Calculated properties

Q: What does r2SCAN give for SnZn5Y6 [Cmmm]?
A: The density of states at the Fermi level with spin-orbit coupling is 0.80 per eV per atom.